Simulation summary

- Zn5S4Se in I-4m2, #119, +2.4% biaxial strain in the (001) plane, other dimensions held: mBJ hole mass (harmonic mean over directions) 0.572 m_e
- Al5PAs4 in R3m, #160: PBE hole mass (harmonic mean over directions) 0.279 m_e
- ScAlO3 in R32: r²SCAN (remark: doubtful) hole mass (harmonic mean over directions) 1.759 m_e
- BaCaZr2O6 in P4/mmm: PBE (remark: doubtful) hole mass (harmonic mean over directions) 1.272 m_e
- Mo2SSe2Te in P3m1, #156, +1.5% biaxial strain in the (0001) plane, other dimensions held: LDA hole mass (harmonic mean over directions) 0.894 m_e
- NaLiNb2O6 in R3, #146: PBE hole mass (harmonic mean over directions) 2.931 m_e
- BaCaSn2O6 in Pmm2, #25: PBEsol (remark: doubtful) hole mass (harmonic mean over directions) 1.341 m_e
- trigonal selenium in P3221, #154, -2.25% uniaxial strain along [11-20]: revPBE+D3 hole mass (harmonic mean over directions) 0.310 m_e, energy relative to the unstrained cell 0.881 meV/atom, uniaxial stress, positive in tension -0.472 GPa [lab value: unstrained Se (trigonal, P3121): hole mass = 1.4 m_e (density-of-states)]
- K2CdZnP2 in P-6m2, #187: PBEsol (remark: doubtful: the gap is so narrow that the bands may be inverted) hole mass (harmonic mean over directions) 0.128 m_e
- BaCaF4 in P4/mmm, #123: PBE (remark: doubtful) hole mass (harmonic mean over directions) 2.688 m_e
- ScInN2 in Pmm2, #25: SCAN (remark: doubtful) hole mass (harmonic mean over directions) 0.777 m_e
- WMoSeSTe2 in P3m1, #156, -0.8% uniaxial strain along [11-20]: rev-vdW-DF2 hole mass (harmonic mean over directions) 1.114 m_e, energy relative to the unstrained cell 0.767 meV/atom, uniaxial stress, positive in tension -1.319 GPa
- YIn2GaO6 in R3, #146: PBE hole mass (harmonic mean over directions) 1.910 m_e
- CdHg2Zn2S5 in Imm2, #44, -1.5% biaxial strain in the (010) plane: r²SCAN hole mass (harmonic mean over directions) 0.336 m_e, energy relative to the unstrained cell 3.354 meV/atom, mean in-plane stress, positive in tension -1.470 GPa
- tetragonal strontium magnesium tungstate, -3% biaxial strain in the (001) plane, other dimensions held: PBE (remark: doubtful) hole mass (harmonic mean over directions) 2.141 m_e
- Mo2S3Se in P3m1, #156, +2.4% shear strain between [11-20] and [0001]: LDA hole mass (harmonic mean over directions) 0.795 m_e, energy relative to the unstrained cell 0.646 meV/atom, shear stress 0.483 GPa